DFT results

Within r2SCAN+rVV10, TlAgLu2Se4 (thallium silver lutetium selenide) [R-3m] is found to have a volume per atom of 25.3 Å³/atom.